First-principles data

HfNbC2 (P-6m2) was studied in r2SCAN, where its formation energy from the elements equals -0.73 eV per atom.

Within PBEsol, La5YAu4Zn2 (I4mm) is found to have a formation energy from the elements of -0.60 eV per atom.

ScAl2N3 (I-4m2) was studied in PET-OMAD-S (machine-learned potential), where its formation energy from the elements equals -1.49 eV per atom.

MgHgZn2Te4 (I-4) was studied in PBEsol, where its formation energy from the elements equals -0.43 eV per atom.

Ga4P3As (R-3m) was studied in HSE06, where its formation energy from the elements equals -0.02 eV per atom.

Within r2SCAN, Nb3AuN (Pm-3m) is found to have a formation energy from the elements of -0.62 eV per atom.

SrPbS2 (R-3m) was studied in r2SCAN, where its formation energy from the elements equals -1.56 eV per atom.

Within LDA, WPtS2Se2 (C2/m) is found to have a formation energy from the elements of -0.39 eV per atom.

YLuVAsO8 (I-4m2) was studied in r2SCAN, where its formation energy from the elements equals -2.94 eV per atom.

ZnAl4As4Se (R3m) was studied in PET-OMat-S (machine-learned potential), where its formation energy from the elements equals -0.52 eV per atom.

Within SCAN+rVV10, cubic antiperovskite Li3SH is found to have a formation energy from the elements of -1.11 eV per atom.

Pd2InCu3 (P4/mmm) was studied in PET-OMat-S (machine-learned potential), where its formation energy from the elements equals -0.10 eV per atom.

MgV2Te4 (C2/m) was studied in SevenNet-l3i5 (machine-learned potential), where its formation energy from the elements equals -0.47 eV per atom.

Within vdW-DF, SnGe3S8 (P-4) (remark: doubtful: it includes the strain energy of another functional's geometry) is found to have a formation energy from the elements of -0.39 eV per atom.

Within r2SCAN, Y2Rh3Al (R-3m) is found to have a formation energy from the elements of -0.96 eV per atom.

Within MACE-MPA-0 (machine-learned potential), ScAu2Zn (P4/mmm) is found to have a formation energy from the elements of -0.57 eV per atom.

Ti7AlN2 (Fm-3m) was studied in HSE06 (remark: doubtful: it includes the strain energy of another functional's geometry), where its formation energy from the elements equals -0.91 eV per atom.

GaBr2I (P-1) was studied in r²SCAN+rVV10, where its formation energy from the elements equals -1.04 eV per atom.

ZrIr2Ga (I4/mmm) was studied in MACE-MPA-0 (machine-learned potential), where its formation energy from the elements equals -0.73 eV per atom.

ZnPb5Se6 (C2/m) was studied in AM05 (remark: doubtful: it includes the strain energy of another functional's geometry), where its formation energy from the elements equals -0.48 eV per atom.

Within PBEsol, Rh2Bi2SeS (P21) is found to have a formation energy from the elements of -0.45 eV per atom.

Within LDA, CsLi2Sb (Amm2) is found to have a formation energy from the elements of -0.61 eV per atom.

InAl4P5 (R3m) was studied in PET-OMAD-S (machine-learned potential), where its formation energy from the elements equals -0.48 eV per atom.

Within HSE06, Ta3Sb2 (R-3m) is found to have a formation energy from the elements of -0.15 eV per atom.

Within PET-OMat-S (machine-learned potential), SrPtAl2 (R3m) is found to have a formation energy from the elements of -0.74 eV per atom.

Co2Si3Ge (Pn-3m) was studied in r2SCAN, where its formation energy from the elements equals -0.29 eV per atom.

Within PBEsol, ZrSn3S5Se3 (R3m) is found to have a formation energy from the elements of -0.61 eV per atom.

Within r2SCAN, Al4P3As (I-42m) is found to have a formation energy from the elements of -0.72 eV per atom.

MnPt2 (Immm) was studied in r²SCAN+rVV10 (remark: not the ground state), where its formation energy from the elements equals -0.45 eV per atom.

Within SevenNet-l3i5 (machine-learned potential), LaPd2Ag3 (P6/mmm) is found to have a formation energy from the elements of -0.41 eV per atom.

Within HSE06, CuCdHgAs2O8 (P1) is found to have a formation energy from the elements of -1.09 eV per atom.

Within LDA, GaAl4P5 (Imm2) (remark: doubtful: it includes the strain energy of another functional's geometry) is found to have a formation energy from the elements of -0.56 eV per atom.